Task: estimate the rev-vdW-DF2 result for CH3O adsorbed on the Rh(111) surface precovered with 3.0 × 10^14 PF3/cm² (lateral cell area: 1.01 nm²).
Answer: nearest surface Rh distance from adsorbate O 2.10 angstrom, intra-adsorbate C–H bond length 1.10 angstrom and intra-adsorbate C–O bond length 1.44 angstrom